First-principles data

Crystal	Symmetry	Method	G$_{Hill}$ [GPa]	Isotropic Young's modulus in the Voigt–Reuss–Hill (VRH) scheme [GPa]	Elastic stiffness coefficient c$_{11}$ [GPa]	Elastic stiffness coefficient c$_{12}$ [GPa]	Elastic stiffness coefficient c$_{13}$ [GPa]	Elastic stiffness coefficient c$_{33}$ [GPa]
HfZrGe2O8	I-4m2	MACE-MPA-0 (machine-learned potential)	76.74	203.4	329.7	75.80	137.7	415.1